DFT results

According to DFT-PBEsol, cubic BaPdSb3 (#221) (wavelength: 532, thickness: 10) has a least plasma energy over polarisations of 5.08 eV, a reflectance at 532 nm of 54 %, a plasmonic quality −ε1/ε2 at 532 nm of 0.55, a lightness L* of 81, a redness a* of 5 and a yellowness b* of 16.

At the DFT-PBEsol level, CaTaN2 (P63/mmc) (wavelength: 555, thickness: 200) shows a least plasma energy over polarisations of 4.28 eV, a ratio of the second-greatest to the greatest of the three principal plasma energies of 1, a width of the clear window above the lowest plasmon of 0.00 eV, a reflectance at 555 nm of 21 %, a plasmonic quality −ε1/ε2 at 555 nm of 0.00 and a lightness L* of 55.

According to DFT-PBEsol, tetragonal MgPdCd (#129) (wavelength: 800, thickness: 10) has a least plasma energy over polarisations of 5.90 eV, a ratio of the second-greatest to the greatest of the three principal plasma energies of 0.83, a reflectance at 800 nm of 84 %, a plasmonic quality −ε1/ε2 at 800 nm of 2.06, a lightness L* of 88 and a redness a* of 1.

According to DFT-r2SCAN, tetragonal K2Au (#140) has a least plasma energy over polarisations of 2.29 eV, a share of sunlight that a flat surface absorbs of 59 %, a plasmonic quality −ε1/ε2 at 633 nm of 0.00, a reflectance at 633 nm of 38 % and a transmittance of daylight through a film 10 nm thick of 73 %.

According to r2SCAN+rVV10, RbYI3 (P6322) has a least plasma energy over polarisations of 0.57 eV and a share of sunlight that a flat surface absorbs of 81 %.

According to DFT-r2SCAN, ZrCu2Cd (Fm-3m) has a least plasma energy over polarisations of 4.33 eV, a share of sunlight that a flat surface absorbs of 48 %, a plasmonic quality −ε1/ε2 at 633 nm of 0.04, a reflectance at 633 nm of 43 % and a share of daylight that a film 10 nm thick passes of 38 %.

At the r2SCAN+rVV10 level, fcc yttrium dihydride shows a least plasma energy over polarisations of 4.77 eV, a share of sunlight that a flat surface absorbs of 49 %, a plasmonic quality −ε1/ε2 at 633 nm of 0.00 and a reflectance at 633 nm of 11 %.

According to DFT-r2SCAN, Y2TlGe2 (P4/mbm) (wavelength: 390, thickness: 10) has a least plasma energy over polarisations of 3.40 eV, a reflectance at 390 nm of 54 %, a plasmonic quality −ε1/ε2 at 390 nm of 0.19, a lightness L* of 78, a redness a* of 0.00 and a yellowness b* of 4.

According to r2SCAN+rVV10, rock-salt gallium telluride has a least plasma energy over polarisations of 7.76 eV, a share of sunlight that a flat surface absorbs of 34 %, a plasmonic quality −ε1/ε2 at 532 nm of 0.18, a reflectance at 532 nm of 65 % and a transmittance of daylight through a film 10 nm thick of 14 %.

At the DFT-r2SCAN level, rhombohedral Pd2TeSe6 (#148) (wavelength: 633, thickness: 10) shows a least plasma energy over polarisations of 4.97 eV, a ratio of the second-greatest to the greatest of the three principal plasma energies of 1, a reflectance at 633 nm of 77 %, a plasmonic quality −ε1/ε2 at 633 nm of 0.94, a lightness L* of 90 and a redness a* of -2.

At the DFT-r2SCAN level, cubic niobium monotelluride (NbTe) (#225) (wavelength: 633, thickness: 10) shows a least plasma energy over polarisations of 6.74 eV, a reflectance at 633 nm of 79 %, a plasmonic quality −ε1/ε2 at 633 nm of 1.46, a lightness L* of 89, a redness a* of -3 and a yellowness b* of 13.

At the DFT-r2SCAN level, hexagonal Pd2GaSb (#187) (wavelength: 633, thickness: 10) shows a least plasma energy over polarisations of 5.36 eV, a reflectance at 633 nm of 54 %, a plasmonic quality −ε1/ε2 at 633 nm of 0.48, a lightness L* of 79, a redness a* of -3 and a yellowness b* of -2.

At the DFT-r2SCAN level, hexagonal TaSeS (#186) shows a least plasma energy over polarisations of 0.80 eV and a plasmonic quality −ε1/ε2 at 633 nm of 0.00.

At the DFT-r2SCAN level, K2Pt2B (I4cm) shows a least plasma energy over polarisations of 1.58 eV, a share of sunlight that a flat surface absorbs of 69 %, a plasmonic quality −ε1/ε2 at 633 nm of 0.00, a reflectance at 633 nm of 18 %, a transmittance of daylight through a film 10 nm thick of 69 % and a contrast of the reflectance between polarisations at 633 nm of 13 points.

At the r2SCAN+rVV10 level, orthorhombic KTa2S4 (#25) shows a least plasma energy over polarisations of 0.33 eV, a share of sunlight that a flat surface absorbs of 73 %, a plasmonic quality −ε1/ε2 at 633 nm of 0.00 and a reflectance at 633 nm of 25 %.

At the r2SCAN+rVV10 level, tetragonal NaCu2S2 (#84) shows a least plasma energy over polarisations of 0.45 eV, a share of sunlight that a flat surface absorbs of 70 %, a plasmonic quality −ε1/ε2 at 633 nm of 0.00 and a reflectance at 633 nm of 24 %.